Computed values

| crystal | space group | system | functional | remark | EA [eV] |
|---|---|---|---|---|---|
| LaLuO3(11-20) | P3m1 | slab thickness = 5.6 Å | PBE+D3 | - | 1.35 |
| GaAlN2(010) | Cm | slab thickness = 4.7 Å | PBE+D3 | - | 3.76 |
| BiSbSeTe2 | R3m | sheet, 2-layer slab | LDA | doubtful | 4.53 |
| Ni2Cl3Br | C2/m | sheet, 1L nanosheet | r²SCAN+rVV10 | - | 4.98 |
| InBP2(11-20) | R3m | slab thickness = 3.7 Å | PBEsol | - | 4.25 |
| Na2Li2TeSe(11-20) | R3m | slab thickness = 7.1 Å | HSE06@PBE | - | 2.19 |
| Tl3Cl2I(11-20) | P-6m2 | slab thickness = 6.9 Å | PBE0@PBE | - | 2.41 |
| Janus SnSSe | - | sheet, 4-layer slab | HSE06 | doubtful | 4.88 |
| Hf2ZrS6 | C2/m | sheet, 2-layer slab | PBE+D3(BJ) | - | 5.28 |
| 1T-HfSe2 | P-3m1 | sheet, 1L nanosheet | LAK | - | 4.81 |
| SnSi2Ge3 | P3m1 | (11-20) surface, 4.1 Å film, hydrogen-capped | PBEsol | - | 3.03 |
| TaNO | C2/m | (001) surface, 19.2 Å film | rev-vdW-DF2 | - | 4.55 |
| Sn2STe(11-20) | R-3m | slab thickness = 8.5 Å | r²SCAN | - | 3.81 |
| Pb4SnSeTe4(11-20) | R3m | slab thickness = 9.1 Å | LDA | - | 4.20 |
| NbN(110) | I4_1md | slab thickness = 7.1 Å | LAK | - | 2.59 |
| SbAsO4 | P2_1/m | sheet, 2-layer slab | rev-vdW-DF2 | - | 3.47 |